DFT results

| Crystal | Case | Functional | Remark | Yttrium segregation energy with respect to the slab center (negative values favor segregation) [eV per Y] |
|---|---|---|---|---|
| a free-standing (100) film of 6 cation layers cut from polar orthorhombic (Pca21) Hf0.5Zr0.5O2 | polar axis c, Hf and Zr in alternate planes, 1×2 cell, bare, doped with 1 Y for Hf and 1 interstitial H per 51 Å² cell, dopants in the second cation layer at the face with the lower vacuum level before doping | one-shot HSE06 on r2SCAN+rVV10 orbitals and geometries | the same calculation in r2SCAN+rVV10 missed its lab check; includes a move of the H to the surface; the doped film is only metastable with the dopants in the middle | -1.148 |
| free-standing wurtzite (P6_3mc) AlN(10-10) slab with 6 cation layers | 3×2 lateral cell (92 Å²), no adsorbates, 1 substitutional Y at Al sites, dopants in cation layer 1 from the surface | LDA on r2SCAN+rVV10 geometries | the same calculation in r2SCAN+rVV10 missed its lab check | -2.059 |